Q: What does transition-state theory on PBEsol with r2SCAN+rVV10's prefactor give for an isolated Ni adatom on strained Al(111) (in-plane ε_xx = ε_yy = −3%) (remark: not checked against measurements)?
A: The per-path rate constant for hopping in the lowest-barrier direction at 25 °C is 1.2e+11 s⁻¹.

Task: estimate the transition-state theory on PBEsol result for a lone Ta atom adsorbed on Pt(111) with both in-plane lattice constants expanded by 3% (remark: not checked against measurements).
Answer: per-path rate constant for hopping in the lowest-barrier direction at 25 °C 150000 s⁻¹, per-path rate constant for hopping in the lowest-barrier direction at 100 °C 4.6e+06 s⁻¹, per-path rate constant for hopping in the lowest-barrier direction at 250 °C 2.2e+08 s⁻¹ and per-path rate constant for hopping in the lowest-barrier direction at 400 °C 1.9e+09 s⁻¹

Q: What does transition-state theory on PBEsol with r2SCAN+rVV10's prefactor give for a lone Mn atom adsorbed on Cu(110) with both in-plane lattice constants expanded by 3% (remark: not checked against measurements; the adatom is metastable, as it's lower once it enters or rearranges the surface)?
A: The per-path rate constant for hopping in the lowest-barrier direction at 25 °C is 8.9e+09 s⁻¹, the per-path rate constant for hopping in the lowest-barrier direction at 100 °C is 2.6e+10 s⁻¹ and the per-path rate constant for hopping in the lowest-barrier direction at 250 °C is 8.7e+10 s⁻¹.